compound, system, theory, mean d_H-Mo to the surface prior to the kick [Å], pre-kick Bader charge of the kicked H [e], mean Bader charge ⟨q_Mo⟩ of its bonding partners before the recoil [e]
initially adsorbate-free Mo(110) slab with H added at an areal density of 1.2 nm⁻², "recoil ejection of H from the surface, primary knock-on atom H in the topmost position, 3 H–Mo bonds to the slab, directed along the normal toward vacuum, 0.84 nm² cell, 0 K", r2SCAN, 2.01, -0.44, 0.08